Calculated properties

r2SCAN gives a (101)-oriented surface of Hf3Pd4P3 (Pnma) (top layer P, then Hf) a work function of 4.64 eV.
r2SCAN gives a (33-1)-oriented surface of Hf2S3 (Cc) (top layer Hf0.25S0.5 (out of Hf2S3), then Hf1.5S2 (out of Hf2S3) and Hf2S3) a work function of 3.74 eV.
r2SCAN predicts that a (100)-oriented surface of HfZr3C4 (Pm-3m) (top layer HfZrC2, then Zr2C2) has a work function of 4.10 eV.
r2SCAN predicts that a (001)-oriented surface of Sc3FeSi3 (C2/m) (top layer ScSi, then ScSi) has a work function of 3.52 eV.
r2SCAN gives a (110)-oriented surface of kesterite Cu2BeSnSe4 (top layer half a plane of Se, then CuBe) a work function of 5.63 eV.
r2SCAN predicts that a (001)-oriented surface of Sc3CoIn2 (P4/mmm) (top layer In, then Sc and In) has a work function of 3.83 eV.
r2SCAN predicts that the (10-11) surface of Hf5NiSn3 (P63/mcm) (ending in Sn over Hf) has a work function of 3.98 eV.
r2SCAN+rVV10 predicts that a (40-1)-oriented surface of Nb2Te3 (C2/m) (top layer Te, then Nb, Te and Te) has a work function of 4.72 eV.
r2SCAN gives a (0001)-oriented surface of CaCdSn (P-62m) (top layer Cd3Sn2, then Ca3Sn) a work function of 4.66 eV.
r2SCAN predicts that a (10-11)-oriented surface of Y2Rh3Pt (R-3m) (top layer Rh, then Y) has a work function of 3.31 eV.
r2SCAN predicts that a (100)-oriented surface of Au2InGa (P2_1/m) (top layer 2 Au, then In) has a work function of 4.31 eV.
r2SCAN gives the (11-20) surface of Y3Sc3NiTe2 (P-62m) (ending in Y over 2 Sc) a work function of 2.89 eV.
r2SCAN predicts that a (10-10)-oriented surface of ErNi4B (P6/mmm) (top layer NiB, then 4 Ni) has a work function of 5.21 eV.
r2SCAN predicts that a (10-11)-oriented surface of Mg4IrPdSi2 (P-6m2) (top layer half a plane of Mg, then MgSi and Pd) has a work function of 3.37 eV.
r2SCAN gives a (011)-oriented surface of Y7Pt2Se2 (Imm2) (top layer Y, then Y and Se) a work function of 2.79 eV.
r2SCAN predicts that a (10-11)-oriented surface of SrCa3Al8 (R3m) (top layer Al, then Sr) has a work function of 3.20 eV.